Calculated properties

Calculations on P solute at the Σ9 (221)[1-10] STGB in fcc Cu (solute coverage of 1.3 nm⁻²) with DFT-PBEsol (remark: the same calculation in r2SCAN missed its lab check) yield a segregation energy from its most stable site in bulk Cu (negative if bound) (most stable site) of -0.58 eV.